| crystal | symmetry | system | functional | remark | result |
|---|---|---|---|---|---|
| boron nitride (BN) | F-43m | vacancy–H defect pair (Va_B–H_i), charge 0, spin 1, about C3v symmetry, nucleus: N with 1 H at 1.02 Å and 3 B at 1.55 Å, 2.76 Å from the atom with the most spin | r2SCAN on HSE06 geometries | in a test radical the isotropic part was over 25% off the all-electron value | isotropic ¹⁴N hyperfine coupling a -2.45 MHz; axial ¹⁴N hyperfine coupling b (A∥ = a + 2b) -0.25 MHz |
| w-aluminium nitride | - | Hf–Hf defect pair (Hf_Al–Hf_Al), charge -1, spin 1/2, about Cs symmetry, nucleus: N with 2 Al at 1.77 to 1.83 Å and 2 Hf at 2.09 Å, 2.09 Å from the atom with the most spin | DD-PBE0 on HSE06 geometries | - | isotropic ¹⁴N hyperfine coupling a 1.26 MHz; axial ¹⁴N hyperfine coupling b (A∥ = a + 2b) 1.96 MHz; net spin on the atom (in its Voronoi cell) 0.055 electrons |